(11-20) LiAgCl2 surface in R3m, No. 160, film 8.0 angstroms in thickness by HSE06 -> calculated lowest direct bandgap 4.363 eV